Computed values

* Ni4CuAl5 (P-6m2): DFT (PBEsol) density of states N(E) averaged over approximately E_F ± 0.2 eV 0.393 states/eV per atom